Computed values

According to HSE06 hybrid DFT, the (010) surface of Au2Al (Cmc21) (8.9 Å film) has a calculated band gap of 0.00 eV. Experiment gives bulk Au2Al (phase not stated) a band gap of 0 eV (metallic, no gap).
At the HSE06 hybrid DFT level, a (110)-oriented Al4 Mn1 Pd3 surface (#123) (6.3 Å thick) shows a calculated band gap of 0.00 eV.
According to DFT (PBEsol), Cd1 Mg1 S3 Zn1 (#186) has a calculated band gap of 1.66 eV.
At the DFT (PBEsol) level, a (100)-oriented α-cristobalite GeO₂ surface (12.5 Å thick) shows a calculated band gap of 3.13 eV. Measurements on bulk GeO2 (rutile, P42/mnm) find a band gap of 4.68 eV.